Calculated properties

DD-RSH-CAM run on InAl3P4 (P-43m), Co on Al's site, an ordered alloy (remark: less sure for a partly filled d or f shell; a charge may not be stable; this method missed its lab check) finished: (0/+) defect level above the top of the valence band = 0.10 eV, (0/+) defect level below the bottom of the conduction band = 2.45 eV
r2SCAN run on interstitial Ni in amorphous WO3, total charge +3, EF halfway between the band edges, sample mean over cells with the metal at each cell's lowest-energy site (remark: not checked against measurements; a learned potential made the glass; charge or spin leaves the guest in some cells; the glass settled further in some cells) finished: dissolution energy relative to bulk Ni = -1.81 eV, solution energy with a gas-phase Ni atom as reference = -6.40 eV
r2SCAN with half a core hole run on amorphous InGaZnO4 cooled from the melt at 3 K/ps, hydroxyl's O at interstitial H (charge +1) (remark: such values missed their lab check; a learned potential made the glass; some sites include a lasting rearrangement of the glass) finished: photon energy at which the O K-edge absorption cross-section rises to 0.25 Mb (mean of 33 sites, 1 eV broadening, calibrated on the experimental ZnO peak) = 533.56 eV, O K-edge XANES onset energy (minimum across 33 sites, 0.25 Mb cross-section criterion, 1 eV broadening, energy scale aligned with the measured ZnO peak) = 532.64 eV, highest O K-edge XAS onset energy among 33 sites (at a cross section of 0.25 Mb, broadened by 1 eV, aligned to the experimental ZnO peak) = 534.24 eV, variability (1 SD) of the O K-edge absorption threshold across 33 sites = 0.42 eV, onset energy E_onset of the O K absorption edge at 0.25 Mb (average of the 3 sites with a first coordination shell of 2 In, 1 eV broadening, calibrated against the measured ZnO peak) = 533.14 eV, ⟨E_onset⟩ of O K-edge XAS over the 5 sites bound to 2 In and 1 Zn (σ = 0.25 Mb, 1 eV smearing, energy scale set by the measured ZnO peak) = 533.40 eV
HISS run on As vacancy near the interface of Al0.25Ga0.75As strained in-plane to the GaAs(001) lattice, 0.7 Å into the GaAs from interface 1, at a site bonded to 4 Ga, Fermi level at the VBM of GaAs, against grey As (remark: one site in one model; the defect moves or rebonds away from this site; not converged with the cell's size; not checked against measurements) finished: formation energy (q = -2) = 6.54 eV, formation energy (q = -3) = 7.36 eV
DD-PBE0 on HSE06 geometries run on wurtzite GaN, Cd_Ga-F_N complex, charge 0, spin 1/2, about C1 symmetry, nucleus: Cd with 3 N at 2.15 to 2.18 Å and 1 F at 2.36 Å, part of the defect, 3.13 Å from the atom with the most spin (remark: this charge is never the stable one) finished: spin-up minus spin-down electron count in the atom's Voronoi cell = 0.109 electrons
r2SCAN+rVV10 run on polar orthorhombic Hf0.5Zr0.5O2 (space group 29) with cation-site Sc at 12.5% and compensating O vacancies on 3.12% of the O sublattice, (111) layer under equibiaxial strain of 0%, one Hf14Zr14Sc4O62 special quasi-random cell, domain-wall-free switching through Pbcm with oxygen displaced across the cation layers finished: average anion displacement during polarization switching, measured against the cations = 0.781 Å, path-averaged Z* per anion = -2.02 e
r2SCAN run on VN (#187), La_V (remark: not checked against measurements) finished: defect formation energy of dissolved La, chemical potentials fixed by bulk La and bulk V = 7.62 eV
r2SCAN+rVV10 run on amorphous Al3O3N, reaction Al-O + H2 → Al-H + H-O of one molecule with one Al-O bond, at one 1.84 Å bond picked as typical, with the attacked Al bonded to 3 O and 1 N, and the leaving O to 3 Al at angles of 112° and 141° to the bond, in the product (remark: a learned potential made the glass; other bonds change too; the molecule falls apart with no barrier) finished: net atomic charge on the attacked Al (Bader) = 2.45 e, partial charge (Bader) on the leaving O = -1.54 e, net atomic charge of the molecule's attacking H from Bader analysis = -0.74 e, q_Bader(transferred H) = 0.57 e
PBEsol at r2SCAN's lattice run on ZB GaAs, Cu_Ga-Si_Ga complex, charge -1, Cs symmetry, local vibrational mode: the 2nd highest of 3 finished: harmonic frequency calculated in the 64-atom host supercell with one k-point = 355 cm^-1
r2SCAN+rVV10 run on porous organosilicate glass (SiCOH) with a CH3:Si ratio of 2:3 (Si27C18O45H54 model), reaction Si-CH3 + H2S → Si-SH + CH4 of one molecule with one Si-CH3 bond, at one 1.84 Å bond picked as typical, with the attacked Si bonded to O at 1.62, O at 1.62, O at 1.64 and C at 1.84 Å, and the leaving C to H at 1.09, H at 1.09, H at 1.10 and Si at 1.84 Å at angles of 111°, 111° and 111° to the bond (remark: this method missed its lab check on reaction energies; the glass is a bond-switching model) finished: change in Gibbs free energy for reaction plus byproduct release to the gas at 1 bar per gaseous species and 25 °C = -0.52 eV, change in Gibbs free energy for reaction plus byproduct release to the gas at 1 bar per gaseous species and 400 °C = -0.45 eV, change in Gibbs free energy for reaction plus byproduct release to the gas at 1 bar per gaseous species and 900 °C = -0.35 eV
r2SCAN+rVV10//rev-vdW-DF2 run on HCO adsorbed on the (10-15) surface of Ru precovered with 2.4 Me-amd per nm², 1.69 nm² cell, Me-amd: N,N'-dimethylacetamidinate (remark: the same calculation in rev-vdW-DF2 missed its lab check on clean surfaces; an adsorbed state may be short-lived; the clean surface's cell may differ in width) finished: change in adsorption energy relative to the clean surface (positive = weaker binding) = 0.16 eV
r2SCAN+rVV10 on r2SCAN geometries run on interstitial Sb in amorphous La2O3, total charge +1, EF halfway between the band edges, sample mean over cells with the metal at each cell's lowest-energy site (remark: not checked against measurements; a learned potential made the glass; the glass settled further in some cells) finished: dissolution energy relative to bulk Sb = -0.08 eV, solution energy with a gas-phase Sb atom as reference = -2.87 eV
HSE06 run on beta-Ga2O3 (C2/m), Mg on Ga's site next to Zn on Ga's site, charge -1, spin 1/2, on the Ga site with 4 O at a mean 1.84 Å and the Ga site with 6 O at a mean 2.00 Å, about C1 symmetry, nucleus: Ga with 4 O at 1.83 to 1.86 Å, 3.3 Å from the atom with the most spin (remark: the isotropic part lacks core polarization) finished: ⁶⁹Ga principal hyperfine coupling constant (smallest in magnitude) = -14.4 MHz, ⁶⁹Ga principal hyperfine coupling constant (second largest in magnitude) = -15.8 MHz, largest-magnitude principal value of the ⁶⁹Ga hyperfine tensor = -16.0 MHz
rev-vdW-DF2 run on reaction Rh(acac)(cod)* → Rh(cyclo[CH2CH2CHCHCH2CHCHCH])(acac)* + H* on Rh(111) precovered with 5.1 O per nm², 1.57 nm² cell, acac: acetylacetonate, cod: 1,5-cyclooctadiene (remark: this method missed its lab check on clean surfaces' barriers) finished: Ea from the adsorbed reactant = 0.93 eV, ΔΔE_TS (covered − clean, each vs. gas phase) = 1.00 eV
r2SCAN run on Nb (#229), freestanding 1.17 nm thick membrane with (110) surface orientation, made, slab of 5 atomic layers, ordered O adlayer (6.4 atoms/nm²) on the top surface finished: optimized spacing between layers 1 and 2, counted from the top surface = 2.349 Å, optimized spacing between layers 2 and 3, counted from the top surface = 2.321 Å, optimized spacing between layers 3 and 4, counted from the top surface = 2.358 Å
binary-encounter-Bethe (BEB) theory on G0W0 levels//ωB97X-D3(BJ) run on gaseous V(NMe2)4, name: tetrakis(dimethylamido)vanadium (remark: not checked against measurements) finished: electron-impact TICS at 8 eV = 0.155 Å², electron-impact TICS at 10 eV = 1.51 Å², electron-impact TICS at 12 eV = 3.24 Å², electron-impact TICS at 15 eV = 7.11 Å², electron-impact TICS at 20 eV = 16.0 Å², electron-impact TICS at 30 eV = 28.5 Å²